First-principles data

When Sr2Ti2As2OF2 (No. 139) is calculated with r2SCAN, the elastic constant (C11) is 171 GPa, the elastic constant (C12) is 82.1 GPa, the elastic constant (C13) is 42.9 GPa, the elastic constant (C33) is 97.4 GPa, the elastic constant (C44) is 46.2 GPa and the elastic constant (C66) is 66.9 GPa. When Cu2PdF8 (No. 14) is calculated with r2SCAN+U, the formation energy is -1.67 eV/atom.